{"compound": "SnGe3O8", "space_group": "Pmmm", "method": "DD-RSH-CAM", "calculated widest gap near the Fermi level [eV]": 4.690, "calculated gap between filled and empty levels [eV]": 4.690}
{"compound": "cadmium tin phosphide chalcopyrite", "system": "Se_Cd, with 12.5% selenium", "method": "DFT-r2SCAN", "calculated widest gap near the Fermi level [eV]": 0.625, "calculated gap between filled and empty levels [eV]": 0.625, "experiment": "undoped CdSnP2 (chalcopyrite, I-42d): band gap = 1.17 eV (direct, lowest interband transition A)"}
{"compound": "Zn5Hg2Se2Te5", "space_group": "No. 1", "method": "DFT-HSE06", "calculated widest gap near the Fermi level [eV]": 1.140, "calculated gap between filled and empty levels [eV]": 1.140}
{"compound": "half-Heusler PtTiGe", "space_group": "No. 216", "system": "Na_Pt, sublattice concentration 1/8", "method": "DFT-HSE06", "calculated widest gap near the Fermi level [eV]": 0.660, "net spin moment of the cell [μB]": 1, "largest spin moment on one atom [μB]": 0.239}